Simulation summary

At the MACE-MPA-0 (machine-learned potential) level, a neutral gallium-on-nickel antisite (GaNi) (site 2 of 2) in Ni2GaS3 (Cc, No. 9) (36-atom supercell, referenced to the pure elements) shows an E_f of -0.53 eV.
At the DFT (PBEsol) level, the SrB2C2(100) surface (P4/mbm, No. 127) (film 13.5 angstroms in thickness) shows a work function φ of 4.25 eV.